compound; symmetry; theory; result
AgSe2Br; P2_1/c; r2SCAN+rVV10; "electric field gradient V_zz at Ag 2.89 ×10²¹ V/m²; (V_xx − V_yy)/V_zz at the Ag site 0.74; electric field gradient V_zz at Br -17.6 ×10²¹ V/m²; (V_xx − V_yy)/V_zz at the Br site 0.39; magnitude of the Br quadrupole coupling constant 132 MHz; highest Br NQR frequency 67.5 MHz"
Y2MgBi; P4/mmm; r2SCAN+rVV10; "electric field gradient V_zz at Y -0.57 ×10²¹ V/m²; (V_xx − V_yy)/V_zz at the Y site 0.20; electric field gradient V_zz at Mg 1.71 ×10²¹ V/m²; (V_xx − V_yy)/V_zz at the Mg site 0.01; magnitude of the Mg quadrupole coupling constant 8.23 MHz; highest Mg NQR frequency 2.47 MHz"
LiPbVCl6; P312; r2SCAN+U; "electric field gradient V_zz at V 7.42 ×10²¹ V/m²; (V_xx − V_yy)/V_zz at the V site 0.00; magnitude of the V quadrupole coupling constant 9.32 MHz; highest V NQR frequency 2.00 MHz; electric field gradient V_zz at Cl 9.97 ×10²¹ V/m²; (V_xx − V_yy)/V_zz at the Cl site 0.56"
YAgZn; C2/m; DFT (r2SCAN); "electric field gradient V_zz at Y -1.59 ×10²¹ V/m²; (V_xx − V_yy)/V_zz at the Y site 0.84; electric field gradient V_zz at Ag 10.4 ×10²¹ V/m²; (V_xx − V_yy)/V_zz at the Ag site 0.34; electric field gradient V_zz at Zn 4.99 ×10²¹ V/m²; (V_xx − V_yy)/V_zz at the Zn site 0.08"
AcZrSbO6; P-31c; DFT (r2SCAN); "electric field gradient V_zz at Ac -10.9 ×10²¹ V/m²; (V_xx − V_yy)/V_zz at the Ac site 0.00; electric field gradient V_zz at Zr 6.05 ×10²¹ V/m²; (V_xx − V_yy)/V_zz at the Zr site 0.00; magnitude of the Zr quadrupole coupling constant 25.8 MHz; highest Zr NQR frequency 7.73 MHz"
Sc7Al; Fm-3m; DFT (r2SCAN); electric field gradient V_zz at Al 0.00 ×10²¹ V/m²
LaMg4; Immm; DFT (r2SCAN); "electric field gradient V_zz at La 11.2 ×10²¹ V/m²; (V_xx − V_yy)/V_zz at the La site 0.03; magnitude of the La quadrupole coupling constant 55.6 MHz; highest La NQR frequency 11.9 MHz"
YV2Ru2; I4/mmm; DFT (r2SCAN); "electric field gradient V_zz at Ru -9.78 ×10²¹ V/m²; (V_xx − V_yy)/V_zz at the Ru site 0.00; magnitude of the Ru quadrupole coupling constant 109 MHz; highest Ru NQR frequency 32.6 MHz"
RbYMo2O8; P-3m1; DFT (r2SCAN); "electric field gradient V_zz at Rb -4.19 ×10²¹ V/m²; (V_xx − V_yy)/V_zz at the Rb site 0.00; magnitude of the Rb quadrupole coupling constant 13.5 MHz; highest Rb NQR frequency 6.76 MHz; electric field gradient V_zz at Y -4.30 ×10²¹ V/m²; (V_xx − V_yy)/V_zz at the Y site 0.00"
PaI4Cl; I4/m; r2SCAN+rVV10; "electric field gradient V_zz at Pa 18.8 ×10²¹ V/m²; (V_xx − V_yy)/V_zz at the Pa site 0.00; electric field gradient V_zz at I 11.3 ×10²¹ V/m²; (V_xx − V_yy)/V_zz at the I site 0.89; magnitude of the I quadrupole coupling constant 189 MHz; highest I NQR frequency 50.8 MHz"
HfCu6Ga6; Immm; DFT (r2SCAN); "electric field gradient V_zz at Hf 3.93 ×10²¹ V/m²; (V_xx − V_yy)/V_zz at the Hf site 0.89; magnitude of the Hf quadrupole coupling constant 320 MHz; highest Hf NQR frequency 62.8 MHz"
Y4BSeS2; I-4m2; DFT (r2SCAN); "electric field gradient V_zz at B -0.50 ×10²¹ V/m²; (V_xx − V_yy)/V_zz at the B site 0.00; magnitude of the B quadrupole coupling constant 0.490 MHz; highest B NQR frequency 0.245 MHz; electric field gradient V_zz at Se -0.91 ×10²¹ V/m²; (V_xx − V_yy)/V_zz at the Se site 0.00"
Mg2Fe3P; R-3m; DFT (r2SCAN); "electric field gradient V_zz at Mg -1.22 ×10²¹ V/m²; (V_xx − V_yy)/V_zz at the Mg site 0.00; magnitude of the Mg quadrupole coupling constant 5.88 MHz; highest Mg NQR frequency 1.76 MHz; electric field gradient V_zz at Fe -5.78 ×10²¹ V/m²; (V_xx − V_yy)/V_zz at the Fe site 0.80"
BaAlCl5; C2/c; r2SCAN+rVV10; "electric field gradient V_zz at Ba -17.0 ×10²¹ V/m²; (V_xx − V_yy)/V_zz at the Ba site 0.32; magnitude of the Ba quadrupole coupling constant 97.2 MHz; highest Ba NQR frequency 49.4 MHz; electric field gradient V_zz at Al -0.24 ×10²¹ V/m²; (V_xx − V_yy)/V_zz at the Al site 0.38"
BaMn2O(PO4)2; C2; r2SCAN+U; "electric field gradient V_zz at Ba -11.0 ×10²¹ V/m²; (V_xx − V_yy)/V_zz at the Ba site 0.24; magnitude of the Ba quadrupole coupling constant 62.7 MHz; highest Ba NQR frequency 31.6 MHz; electric field gradient V_zz at Mn 3.06 ×10²¹ V/m²; (V_xx − V_yy)/V_zz at the Mn site 0.21"
Rh3Zn; C2/m; DFT (r2SCAN); "electric field gradient V_zz at Zn 2.64 ×10²¹ V/m²; (V_xx − V_yy)/V_zz at the Zn site 0.20; magnitude of the Zn quadrupole coupling constant 7.78 MHz; highest Zn NQR frequency 2.31 MHz"